{"formula": "monoclinic ordered Sr0.5Ca0.5Si0.75Ge0.25N", "sg": "Pm", "xc": "PET-OMat-S (machine-learned potential)", "remark": "doubtful: the cell and its end members may not have kept one structure", "energy of mixing ΔE_mix (reference states: SrCaGe2N2 and SrCaSi2N2, both in space group P21/m) [meV/atom]": 23.77}
{"formula": "tetragonal ferrosoferric oxide", "sg": "I4_1/amd", "case": "silicon on the iron site (Si_Fe) (4-fold site), 1-in-12 replacement", "xc": "PBEsol", "remark": "doubtful: two programs disagree under PBEsol", "substitutional energy [eV]": -1.55}